The (101̄0) face of PdNiF₆ in R3̄, rhombohedral (7.1 Å film) was studied in PBEsol, where its magnetic moment per atom equals 0.18 μB per atom.